Fe4 Hf5 Nb1 (P4/mmm) / PET-OMat-S (machine-learned potential) / average volume per atom 16.4 Å3/atom
Hf1 Se2 Sn1 Te2 (C2/m) / DFT-PBEsol / average volume per atom 28.0 Å3/atom